Calculated properties

formula & symmetry & theory & remark & magnetic moment [Bohr magnetons per atom] \\
\hline
monoclinic PbW$_2$O$_8$ & P2/c & HSE06 & - & 0.0 \\
orthorhombic ScCoB$_4$ & Pbam & r²SCAN & - & 0.0 \\
monoclinic In$_7$GaO$_{12}$ & C2/c & HSE06 & - & 0.0 \\
Ti3ZnC2 & P63/mmc & r²SCAN & - & 0.0 \\
trigonal ScSiI & P-3m1 & r2SCAN+rVV10 & - & 0.0 \\
triclinic MgCd$_7$Al$_8$Sb$_8$Te$_8$ & P1 & HSEsol & - & 0.0 \\
BaSnS2 & P21/c & r²SCAN & - & 0.0 \\
orthorhombic InAsS & Pnma & vdW-DF3-opt2 & - & 0.0 \\
monoclinic CaMn$_8$O$_{16}$ & Pc & r2SCAN+U & the magnetic order is undecided & 0.0 \\
Ca3Cr2Si3O12 & Ia-3d & r2SCAN+U & - & 0.0 \\
tetragonal Sc$_4$NiRh$_3$ & P4/mmm & r²SCAN & - & 0.0 \\
orthorhombic Fe$_5$Ga$_3$ & Cmmm & r²SCAN & - & 1.6 \\